Computed values

- HfO₂, recoiling O atom, monoclinic baddeleyite structure, axes a < b < c, β = 99°, bonded to 3 Hf, 192-atom cell at 0 K, kicked about 3° off [010], 40° from pointing at a bonded neighbour, on a line that passes 1.2 Å from the O atom 2.5 Å ahead: r2SCAN molecular dynamics (remark: not checked against measurements) stored energy of the relaxed damage for a recoil energy of 22.6 eV 4.97 eV, stored energy of the relaxed damage for a recoil energy of 24.8 eV 5.17 eV
- AlAs (F-43m), As on Al's site at the As core of the 90° Shockley partial, Burgers vector 1/6⟨112⟩, line along ⟨110⟩, glide plane (111), core structure: glide set, with the double-period reconstruction, one defect per 16.1 Å of line: r2SCAN d_min(As–X) in bulk, X = any neighboring atom, charge state +1 2.55 angstrom, Lowdin charge of As, bulk defect in charge state +1 0.25 e, Hirshfeld-projected atomic moment of arsenic in the bulk for defect charge +1 0.07 μB
- amorphous SnO2, one H2 molecule, at one cell's lowest site, centred 2.32 Å from the nearest atom of the undisturbed glass, closest contact H to O 2.01 Å: r2SCAN+rVV10 (remark: not checked against measurements; a learned potential made the glass; for the intact gas, which may also react with the glass) E(host + dissolved gas) − E(host) − E(free gas) 0.24 eV, zero-point vibrational energy (ZPVE) correction to the solution energy 0.17 eV
- Zn4SeS3 (P-43m), C on Se's site, an ordered alloy: r2SCAN with HSE06 band edges (remark: a charge may not be stable; an unsure finite-size correction; the host's gap may be too narrow) E(4+/3+) - E_VBM 0.05 eV, E_CBM - E(4+/3+) 2.98 eV
- hydroxylated anatase TiO2(001), with 4.7 terminal OH per nm², Si atom (in C4H13N2Si; bonded to H and 2 N, and to O of the surface) of the adsorbed product of the step O-H* + SiH(NMe2)3 → O-SiH(NMe2)2* + HNMe2, coverage 0.78 per nm²: r2SCAN ΔSCF on r2SCAN+rVV10 geometries (remark: not checked against measurements; the real surface's full reconstruction is left out; the product may have lower forms) Si 2p3/2 CLS vs. Si bonded to H and 3 N in gas-phase SiH(NMe2)3 0.67 eV, initial-state part of the Si 2p3/2 shift (relative to Si bonded to H and 3 N in gaseous SiH(NMe2)3) 1.67 eV, final-state (screening) part of the Si 2p3/2 shift (relative to Si bonded to H and 3 N in gaseous SiH(NMe2)3) -1.00 eV
- monoclinic Ga₂O₃, K_Ga center, octahedral Ga site, charge -2, no free-carrier scattering, 1e20 defects/cm³, averaged over directions: PBEsol (partly with r2SCAN force constants) + T-matrix and Boltzmann transport (remark: the same calculation in r2SCAN missed its lab check on dopants that give free carriers; the defect's scattering is probably a little low) phonon thermal conductivity k_ph at 300 K for a Casimir length of 20 nm 4.87 W m-1 K-1, phonon thermal conductivity k_ph at 300 K for a Casimir length of 100 nm 7.36 W m-1 K-1, phonon thermal conductivity k_ph at 300 K for a Casimir length of 1000 nm 10.8 W m-1 K-1
- reaction SiH3CH3* → CH3* + SiH3* on Si-terminated PtSi(011) (axes b < a < c) precovered with 3.8 CH3 per nm², 1.58 nm² cell: r2SCAN+rVV10//rev-vdW-DF2 (remark: not checked against measurements) reaction energy relative to isolated adsorbed species, without coadsorbate interactions -1.52 eV
- layered hexagonal (held flat) AlN with Ca on 16.7% of the cation sites and Si on 16.7% of the cation sites, clamped to the wurtzite phase's (0001) plane at -2% biaxial strain, one quasi-random Al32Ca8Si8N48 cell: r2SCAN+rVV10 (remark: not checked against measurements) a 3.117 angstrom, unit-cell edge c 5.170 angstrom